First-principles data

crystal & symmetry & system & theory & Bader charge of the Bi atom (defect charge +1) [e] & Bader charge of the Bi atom (defect charge 0) [e] & Bader charge of the Bi atom (defect charge -1) [e] \\
\hline
Mg3CdTe4 & P-43m & Bi substituting for Mg (BiMg), an ordered alloy & r2SCAN+rVV10 & 0.82 & 0.54 & 0.07 \\